compound & symmetry & theory & heat of formation [eV/atom] \\
\hline
NdPdGa & Pnma & r2SCAN & -0.89 \\
SrMgCu$_{2}$Ga$_{2}$ intermetallic & P$\bar{3}$m1, trigonal & r2SCAN & -0.33 \\
NaHg$_{5}$ intermetallic & Cmmm, orthorhombic & r2SCAN & -0.15 \\
LaCu$_{2}$Au intermetallic & Cmcm, orthorhombic & r2SCAN & -0.40 \\